HSE06 run on ordered Ga0.75Al0.25P (P-43m), potassium substitutional on gallium (K_Ga), an ordered alloy finished: nearest-neighbor K-P distance (charge state +1) = 2.83 angstrom, potassium displacement from the lattice site in the +1 charge state = 0.65 angstrom, nearest-neighbor K-P distance (charge state 0) = 2.78 angstrom, potassium displacement from the lattice site in the 0 charge state = 0.69 angstrom, nearest-neighbor K-P distance (charge state -1) = 2.72 angstrom, potassium displacement from the lattice site in the -1 charge state = 0.58 angstrom
r2SCAN run on ordered In0.25Al0.75P (P-43m), potassium substitutional on aluminum (K_Al), an ordered alloy (remark: this charge state isn't settled) finished: nearest-neighbor K-P distance (charge state -2) = 2.83 angstrom, potassium displacement from the lattice site in the -2 charge state = 0.53 angstrom